First-principles data

zinc-blende CdS (F-43m), -1% uniaxial strain along [001]; PET-OMAD-S (machine-learned potential); energy relative to the unstrained structure 0.177 meV per atom; uniaxial tensile stress (negative in compression) -0.237 GPa
NaLi2AgI4 (I-42m), -4.5% uniaxial strain along [110]; MACE-MPA-0 (machine-learned potential); energy relative to the unstrained structure 2.180 meV per atom; uniaxial tensile stress (negative in compression) -0.451 GPa